DFT results

Calculations on a ferroelectric o-phase (Pca21) Hf0.5Zr0.5O2 (001) layer between two grounded Mo (110) contacts (8 cation planes thick, ordered alloy, bcc Mo strained to fit the film, abrupt single-domain model, polarization counted from cubic fluorite, with 1/2 O removed for each outermost cation at its top interface, polarized away from the top interface) with PBEsol on r²SCAN+rVV10 geometries (remark: the same calculation in HSE06 missed its lab check) yield a conduction-band offset from the electrode Fermi level (P away from the interface) of 1.26 eV, an electron barrier Φe at the interface with positive bound polarization charge of 1.21 eV, a depth of the valence-band maximum below the electrode Fermi level (P away from the interface) of 2.79 eV and a depth of the valence-band maximum below the electrode Fermi level (P toward the interface) of 2.83 eV.
With HSE06 band edges on the r²SCAN+rVV10 line-up, we obtain for the Pt(111)/wz-Al0.67Sc0.33N(0001)/Pt(111) heterostructure under short-circuit conditions (8 cation planes thick, ordered alloy with zigzag chains of the rarer cation, at -1% biaxial strain, fcc Pt strained to fit the film, abrupt single-domain model) (remark: this method missed its lab check) a conduction-band offset from the electrode Fermi level (P away from the interface) of 2.33 eV, an electron barrier Φe at the interface with positive bound polarization charge of 2.69 eV, a depth of the valence-band maximum below the electrode Fermi level (P away from the interface) of 2.10 eV and a depth of the valence-band maximum below the electrode Fermi level (P toward the interface) of 1.74 eV.
Calculations on a ferroelectric o-phase (Pca21) Hf0.5Zr0.5O2 (001) layer between two grounded W (110) contacts (8-cation-layer monodomain film, cation-ordered, sharp interfaces, bcc W electrodes strained to the film lattice, 1/2 excess H per terminal cation at the top interface, P referenced to cubic fluorite and directed away from the top electrode) with LDA on r²SCAN+rVV10 geometries (remark: the same calculation in HSE06 missed its lab check) yield a conduction-band offset from the electrode Fermi level (P away from the interface) of 1.51 eV, an electron barrier Φe at the interface with positive bound polarization charge of 1.57 eV, a depth of the valence-band maximum below the electrode Fermi level (P away from the interface) of 2.48 eV and a depth of the valence-band maximum below the electrode Fermi level (P toward the interface) of 2.43 eV.
Calculations on a shorted capacitor of tetragonal (P4mm) PbTiO3 (001) between Pt(001) electrodes (17 cation planes thick, ending in TiO2, at -2% biaxial strain, fcc Pt strained to fit the film, abrupt single-domain model) with LDA on r²SCAN+rVV10 geometries (remark: the same calculation in HSE06 missed its lab check) yield a conduction-band offset from the electrode Fermi level (P away from the interface) of 0.92 eV, an electron barrier Φe at the interface with positive bound polarization charge of 1.16 eV, a depth of the valence-band maximum below the electrode Fermi level (P away from the interface) of 0.76 eV and a depth of the valence-band maximum below the electrode Fermi level (P toward the interface) of 0.52 eV.
With PBEsol with a finer k-mesh on r²SCAN+rVV10 geometries, we obtain for a short-circuited Pd(001)/BaTiO3(001)/Pd(001) capacitor with a tetragonal P4mm film (16 cation planes thick, ending in TiO2 below and BaO above, fcc Pd strained to fit the film, abrupt single-domain model, polarized toward the top interface) (remark: the same calculation in HSE06 missed its lab check) a conduction-band offset from the electrode Fermi level (P away from the interface) of 0.43 eV, an electron barrier Φe at the interface with positive bound polarization charge of 0.61 eV, a depth of the valence-band maximum below the electrode Fermi level (P away from the interface) of 1.40 eV and a depth of the valence-band maximum below the electrode Fermi level (P toward the interface) of 1.22 eV.
With r²SCAN+rVV10, we obtain for a short-circuited V(001)/PbTiO3(001)/V(001) capacitor with a tetragonal P4mm film (single-domain TiO2-terminated slab, 17 cation layers thick, bcc V constrained to the slab's in-plane lattice, abrupt contacts) (remark: the same calculation in HSE06 missed its lab check; the electrode is strained by up to 7.9%; sensitive to the k-mesh; carriers spilled into the film in r2SCAN+rVV10, so barriers and fields reflect a pinned band edge, not the interface) a conduction-band offset from the electrode Fermi level (P away from the interface) of -0.01 eV, an electron barrier Φe at the interface with positive bound polarization charge of -0.29 eV, a depth of the valence-band maximum below the electrode Fermi level (P away from the interface) of 2.00 eV and a depth of the valence-band maximum below the electrode Fermi level (P toward the interface) of 2.28 eV.
Calculations on the W(110)/wz-AlN(0001)/W(110) heterostructure under short-circuit conditions (thickness 12 cation planes, bcc-W strained in plane to the ferroelectric, atomically sharp interfaces, monodomain) with TASK on r²SCAN+rVV10 geometries (remark: the same calculation in HSE06 missed its lab check) yield a conduction-band offset from the electrode Fermi level (P away from the interface) of 2.85 eV, an electron barrier Φe at the interface with positive bound polarization charge of 3.75 eV, a depth of the valence-band maximum below the electrode Fermi level (P away from the interface) of 3.18 eV and a depth of the valence-band maximum below the electrode Fermi level (P toward the interface) of 2.27 eV.
With PBEsol with a finer k-mesh on r²SCAN+rVV10 geometries, we obtain for a (0001) slab of AlN in the wurtzite structure between the RuO2 faces of shorted SrRuO3(001) electrodes (8 cation planes thick, cubic perovskite SrRuO3 strained to fit the film, single domain) (remark: the same calculation in HSE06 missed its lab check; an electrode reconstructed; an interface reacted; sensitive to spin) a conduction-band offset from the electrode Fermi level (P away from the interface) of 2.66 eV, an electron barrier Φe at the interface with positive bound polarization charge of 1.90 eV, a depth of the valence-band maximum below the electrode Fermi level (P away from the interface) of 1.54 eV and a depth of the valence-band maximum below the electrode Fermi level (P toward the interface) of 2.30 eV.
Calculations on a hexagonal wurtzite Al0.75Y0.25N(0001) slab between the N-terminated (111) surfaces of two NbN electrodes shorted together (8 cation planes in the film, cation-ordered with zigzag chains of the minority species, lattice mismatch taken up by straining the rock-salt NbN, sharp-interface monodomain model) with PBEsol on r²SCAN+rVV10 geometries (remark: the same calculation in HSE06 missed its lab check; the electrode is strained by up to 7.4%; an electrode reconstructed) yield a conduction-band offset from the electrode Fermi level (P away from the interface) of 1.83 eV, an electron barrier Φe at the interface with positive bound polarization charge of 1.54 eV, a depth of the valence-band maximum below the electrode Fermi level (P away from the interface) of 0.94 eV and a depth of the valence-band maximum below the electrode Fermi level (P toward the interface) of 1.23 eV.
Calculations on a ferroelectric o-phase (Pca21) Hf0.5Zr0.5O2 (111) layer between two grounded Ru (0001) contacts (6 cation planes thick, ordered alloy, hcp Ru strained to fit the film, abrupt single-domain model, polarization counted from cubic fluorite, with Al in place of all the outermost cations and 1/2 O removed for each outermost cation at its top interface, polarized away from the top interface) with PBEsol on r²SCAN+rVV10 geometries (remark: the same calculation in HSE06 missed its lab check) yield a conduction-band offset from the electrode Fermi level (P away from the interface) of 1.67 eV, an electron barrier Φe at the interface with positive bound polarization charge of 1.70 eV, a depth of the valence-band maximum below the electrode Fermi level (P away from the interface) of 2.32 eV and a depth of the valence-band maximum below the electrode Fermi level (P toward the interface) of 2.29 eV.
Calculations on a shorted capacitor of tetragonal (P4mm) PbTiO3 (001) between SrO-ended SrRuO3(001) electrodes (17 cation planes thick, ending in TiO2, cubic perovskite SrRuO3 strained to fit the film, abrupt single-domain model, with Zr in place of all the outermost cations at its top interface, polarized toward the top interface) with LDA on r²SCAN+rVV10 geometries (remark: the same calculation in HSE06 missed its lab check; sensitive to spin; a band edge is near the Fermi level in r2SCAN+rVV10, so carriers may spill into the film) yield a conduction-band offset from the electrode Fermi level (P away from the interface) of 1.33 eV, an electron barrier Φe at the interface with positive bound polarization charge of -0.07 eV, a depth of the valence-band maximum below the electrode Fermi level (P away from the interface) of 0.24 eV and a depth of the valence-band maximum below the electrode Fermi level (P toward the interface) of 1.64 eV.
With PBEsol on r²SCAN+rVV10 geometries, we obtain for the TiN/o-Hf0.5Zr0.5O2/TiN stack in short circuit ((001)-oriented Pca2_1 film, Ti-terminated (111) electrodes) (single-domain ordered alloy with 8 cation layers, abrupt contacts to rock-salt TiN strained to the film's lattice, zero of polarization at cubic fluorite, polarized toward the top contact, where 1/2 N is added per outermost cation) (remark: the same calculation in HSE06 missed its lab check; a band edge is near the Fermi level in r2SCAN+rVV10, so carriers may spill into the film) a conduction-band offset from the electrode Fermi level (P away from the interface) of 0.68 eV, an electron barrier Φe at the interface with positive bound polarization charge of 0.29 eV, a depth of the valence-band maximum below the electrode Fermi level (P away from the interface) of 3.33 eV and a depth of the valence-band maximum below the electrode Fermi level (P toward the interface) of 3.72 eV.
With LDA on r²SCAN+rVV10 geometries, we obtain for a short-circuited Al(001)/PbZr0.5Ti0.5O3(001)/Al(001) capacitor with a tetragonal P4mm film (17 cation planes thick, ending in (Zr,Ti)O2, ordered alloy, fcc Al strained to fit the film, abrupt single-domain model) (remark: the same calculation in HSE06 missed its lab check; carriers spilled into the film in r2SCAN+rVV10, so barriers and fields reflect a pinned band edge, not the interface) a conduction-band offset from the electrode Fermi level (P away from the interface) of -0.21 eV, an electron barrier Φe at the interface with positive bound polarization charge of 0.41 eV, a depth of the valence-band maximum below the electrode Fermi level (P away from the interface) of 2.54 eV and a depth of the valence-band maximum below the electrode Fermi level (P toward the interface) of 1.92 eV.
With RPBE on r²SCAN+rVV10 geometries, we obtain for a hexagonal wurtzite Ga0.67Sc0.33N(0001) slab between the N-terminated (111) surfaces of two NbN electrodes shorted together (8 cation planes in the film, cation-ordered with zigzag chains of the minority species, lattice mismatch taken up by straining the rock-salt NbN, sharp-interface monodomain model) (remark: the same calculation in HSE06 missed its lab check; the electrode is strained by up to 6.2%; an electrode reconstructed) a conduction-band offset from the electrode Fermi level (P away from the interface) of 1.84 eV, an electron barrier Φe at the interface with positive bound polarization charge of 1.32 eV, a depth of the valence-band maximum below the electrode Fermi level (P away from the interface) of 1.32 eV and a depth of the valence-band maximum below the electrode Fermi level (P toward the interface) of 1.84 eV.
Calculations on ferroelectric orthorhombic (Pca2_1) Hf0.5Zr0.5O2(001) sandwiched between short-circuited Si-terminated CoSi2(001) electrodes (abrupt-interface monodomain model, ordered alloy, film thickness of 8 cation sheets, CoSi2 in the fluorite structure epitaxially strained to the film, P vs. cubic fluorite) with self-consistent HSE06 on r²SCAN+rVV10 geometries (remark: the same calculation in HSE06 missed its lab check; the electrode is strained by up to 5.1%; a hybrid is unreliable in the metal) yield a conduction-band offset from the electrode Fermi level (P away from the interface) of 1.98 eV, an electron barrier Φe at the interface with positive bound polarization charge of 1.87 eV, a depth of the valence-band maximum below the electrode Fermi level (P away from the interface) of 3.76 eV and a depth of the valence-band maximum below the electrode Fermi level (P toward the interface) of 3.87 eV.
Calculations on the Ag(110)/wz-AlN(0001)/Ag(110) heterostructure under short-circuit conditions (ferroelectric: 8 cation layers, single domain, electrodes: FCC Ag strained to the ferroelectric, interfaces: abrupt) with HSE06 band edges on the r²SCAN+rVV10 line-up (remark: this method missed its lab check; the electrode is strained by up to 7.0%; an electrode reconstructed) yield a conduction-band offset from the electrode Fermi level (P away from the interface) of 4.06 eV, an electron barrier Φe at the interface with positive bound polarization charge of 2.65 eV, a depth of the valence-band maximum below the electrode Fermi level (P away from the interface) of 1.57 eV and a depth of the valence-band maximum below the electrode Fermi level (P toward the interface) of 2.98 eV.
With r²SCAN+rVV10, we obtain for a ferroelectric o-phase (Pca21) HfO2 (001) layer between two grounded Ir (111) contacts (8 cation monolayers, single-domain state, abrupt contacts to face-centred cubic Ir strained onto the film, P defined relative to centrosymmetric cubic fluorite) (remark: the same calculation in HSE06 missed its lab check; the electrode is strained by up to 6.4%) a conduction-band offset from the electrode Fermi level (P away from the interface) of 2.89 eV, an electron barrier Φe at the interface with positive bound polarization charge of 2.93 eV, a depth of the valence-band maximum below the electrode Fermi level (P away from the interface) of 2.07 eV and a depth of the valence-band maximum below the electrode Fermi level (P toward the interface) of 2.03 eV.
Calculations on the Al(001)/wz-Al0.67Sc0.33N(0001)/Al(001) heterostructure under short-circuit conditions (single-domain film of 8 cation layers, minority cations ordered in zigzag chains, sharp interfaces, fcc Al electrodes strained to the film lattice) with LDA on r²SCAN+rVV10 geometries (remark: the same calculation in HSE06 missed its lab check; an electrode reconstructed) yield a conduction-band offset from the electrode Fermi level (P away from the interface) of 0.33 eV, an electron barrier Φe at the interface with positive bound polarization charge of 0.86 eV, a depth of the valence-band maximum below the electrode Fermi level (P away from the interface) of 2.51 eV and a depth of the valence-band maximum below the electrode Fermi level (P toward the interface) of 1.97 eV.
With RPBE on r²SCAN+rVV10 geometries, we obtain for a short-circuited SrRuO3/BaTiO3/SrRuO3 (001) capacitor with a tetragonal P4mm film and SrO-terminated electrodes (17 cation planes thick, ending in TiO2, cubic perovskite SrRuO3 strained to fit the film, abrupt single-domain model, with Zr in place of all the outermost cations at its top interface, polarized toward the top interface) (remark: the same calculation in HSE06 missed its lab check) a conduction-band offset from the electrode Fermi level (P away from the interface) of 0.99 eV, an electron barrier Φe at the interface with positive bound polarization charge of 0.45 eV, a depth of the valence-band maximum below the electrode Fermi level (P away from the interface) of 0.90 eV and a depth of the valence-band maximum below the electrode Fermi level (P toward the interface) of 1.45 eV.